When WRuSi(111) surface in Pnma is calculated with r2SCAN, the work function is 4.7 eV.

We ran r2SCAN on Ti4GeSi3(011) surface in P2_1/m and found that its work function is 4.1 eV.

We ran r2SCAN on the (31-2) surface of Zr6Ti2Re in C2/m and found that its work function is 3.4 eV.

When Zr6ReOs2(110) surface in I4/mcm is calculated with r2SCAN, the work function is 3.1 eV.

When the (12-32) surface of Ta2NiBe3 in R-3m is calculated with r2SCAN, the work function is 4.2 eV.

We ran r2SCAN on cobalt dioxide(110) surface in Pbcn and found that its work function is 6.6 eV.

When WMo3N6(11-22) surface in P6_3/mcm is calculated with r2SCAN, the work function is 4.8 eV.

We ran r²SCAN+rVV10 on Pd2Pt(100) surface in C2/m and found that its work function is 5.5 eV.

We ran PBEsol on the (001) surface of Mg2HfIr2Au in P4/mmm and found that its work function is 4.6 eV.

When Nb19Ge5(110) surface in P2/m is calculated with r2SCAN, the work function is 3.7 eV.

We ran PBEsol on CaCo2Si2(105) surface in I4/mmm (spin-restricted) and found that its work function is 3.4 eV.

When LiLaMg2(311) surface in Fm-3m is calculated with r2SCAN, the work function is 3.0 eV.

When Cu2In9N8(100) surface in I-4m2 is calculated with r2SCAN, the work function is 4.5 eV.

When Mn4CuGa2(103) surface in I4/mmm is calculated with r2SCAN, the work function is 4.1 eV.

We ran r2SCAN on the (10-10) surface of ScHf2N3 in P63mc and found that its work function is 3.1 eV.

When Ni3CuGe6(100) surface in I4/mmm (spin-restricted) is calculated with r2SCAN, the work function is 4.7 eV.

When TaMo8Fe(310) surface in P4/m is calculated with r2SCAN, the work function is 4.6 eV.

When Re2RuB6(310) surface in Cmcm is calculated with r2SCAN, the work function is 4.9 eV.

When the (121) surface of calcium ferrate(IV) in Pnma is calculated with r2SCAN, the work function is 5.8 eV.

We ran r2SCAN on tantalum carbide(10-12) surface in P6_3/mmc and found that its work function is 3.8 eV. When TaC (Fm-3m) is measured, the work function is 3.8 eV.

When CoNi3(0001) surface in P6_3/mmc is calculated with r2SCAN, the work function is 5.0 eV.

We ran r²SCAN+rVV10 on Bi2Sb(010) surface in Pmma and found that its work function is 4.0 eV.

We ran LDA on the (0001) surface of U2Mo in P6/mmm and found that its work function is 4.2 eV.

When Nd2BiO(110) surface in P4/nmm is calculated with r2SCAN, the work function is 2.4 eV.